Calculated properties

Compound, Functional, Remark, ΔE_form [eV/atom]
melt-quenched amorphous Ge0.2As0.24S0.56, r2SCAN+D3, a learned potential made the glass, -0.173